DFT results

A selenium dopant on a nitrogen site (SeN) in Y2CN2O2 (space group P-3m1) (substituted fraction x = 1/18) was studied in LDA, where its net magnetic moment of the simulation cell (spin only) equals 1 μ_B and its highest spin moment of any atom equals 0.229 μ_B.

Within r2SCAN, a neutral vacancy on the antimony sublattice (VSb) in CsKAgSb (cesium potassium silver antimonide) (space group P21/m) (32-atom supercell) (remark: doubtful: the moment doesn't fit the electron count, so bands are partly filled on this k-mesh) is found to have a net magnetic moment of the simulation cell (spin only) of 0.500 μ_B and a highest spin moment of any atom of 0.030 μ_B.

Ir substituting for Ge (site 3 of 3) in CaGe2O5 (space group P-1) (1 in 8) was studied in MS-B86bl, where its net magnetic moment of the simulation cell (spin only) equals 1 μ_B and its highest spin moment of any atom equals 0.598 μ_B.

A chromium dopant on a gallium site (CrGa) in cubic GaN (12.5% Cr substitution) was studied in PBEsol+SOC, where its net magnetic moment of the simulation cell (spin only) equals 2.984 μ_B, its highest spin moment of any atom equals 2.654 μ_B and its maximum absolute m_orb over all atomic sites equals 0.038 μ_B.

Within LAK, a neutral vacancy on the arsenic sublattice (VAs) (site 5 of 5) in In8P3As5 (space group R3m) (48-atom supercell) (remark: doubtful) is found to have a net magnetic moment of the simulation cell (spin only) of 0.333 μ_B and a highest spin moment of any atom of 0.079 μ_B.

Within r2SCAN+rVV10, a copper dopant on a cadmium site (CuCd) in Cd2MnSbO6 (space group C2/m) (substituted fraction x = 1/8) (remark: not the ground state) is found to have a net magnetic moment of the simulation cell (spin only) of 17 μ_B and a highest spin moment of any atom of 3.439 μ_B.

A vanadium dopant on a titanium site (site 1 of 3) in HfTi3C2N2 (space group P4mm) (substituted fraction x = 1/12) was studied in HISS, where its net magnetic moment of the simulation cell (spin only) equals 1.392 μ_B and its highest spin moment of any atom equals 2.047 μ_B.

Within PBEsol+D3(BJ), a neutral vacancy on the silicon sublattice (VSi) in stishovite (SiO2) (24-atom supercell) (remark: doubtful: the moment doesn't fit the electron count, so bands are partly filled on this k-mesh) is found to have a net magnetic moment of the simulation cell (spin only) of 3.108 μ_B and a highest spin moment of any atom of 0.450 μ_B.

Neutral antisite platinum on the cobalt sublattice (PtCo) in Ti-Co-Pt-Al compound TiCoPtAl (space group R3m) (32-atom supercell) was studied in r2SCAN-L (remark: doubtful: the moment doesn't fit the electron count, so bands are partly filled on this k-mesh), where its net magnetic moment of the simulation cell (spin only) equals 0.701 μ_B and its highest spin moment of any atom equals 1.469 μ_B.

Ni substituting for Cu in chalcopyrite CuAlSe2 (space group I-42d) (10% Ni) was studied in PBEsol, where its net magnetic moment of the simulation cell (spin only) equals 1 μ_B and its highest spin moment of any atom equals 0.668 μ_B.

A tin dopant on an iron site (SnFe) in Rb3FeO3 (rubidium iron oxide) (space group C2/m) (substituted fraction x = 1/6) was studied in r2SCAN+rVV10, where its net magnetic moment of the simulation cell (spin only) equals 4 μ_B and its highest spin moment of any atom equals 3.689 μ_B.

A vanadium dopant on a selenium site in Li4SeO5 (space group C2/c) (substituted fraction x = 1/4) was studied in rVV10+U+SOC, where its net magnetic moment of the simulation cell (spin only) equals 1 μ_B and its maximum absolute m_orb over all atomic sites equals 0.003 μ_B.